Simulation summary

| compound | space group | system | functional | remark | largest spin moment on one atom [μB] |
|---|---|---|---|---|---|
| La3MoO6 | R-3 | - | DFT (PBEsol) | not the ground state | 1.861 |
| BaLa2RuO6 | R-3 | - | r2SCAN+D3(BJ)-ATM | - | 1.353 |
| Y2RuCo | P4/mmm | Rh substituting for Co, 1 in 8 | r2SCAN meta-GGA | doubtful: two programs disagree under PBEsol | 1.452 |
| BeCdSe2 | I-42d | neutral Be vacancy, 32-atom cell | DFT (PBEsol) | - | 0.000 |
| monoclinic SrWO₄ | C2/c, monoclinic | Sc_Sr center, 1 out of 4 | HISS | doubtful: differences from other cells or methods may come from unequal k-meshes, smearings or other settings | 0.461 |
| tetragonal CsRbCa₂Bi₂ | P4mm, tetragonal | neutral V_Cs center, 24-atom simulation cell | SOGGA11-X | - | 0.304 |
| monoclinic Co₂V₂O₇ | C2/m, monoclinic | (010) face, 12.7 Å thick film | HSE06 hybrid DFT | - | 2.695 |
| Li3SbNi2O6 | C2/m | (010) surface, 8.9 Å film | DFT (PBEsol) | - | 1.550 |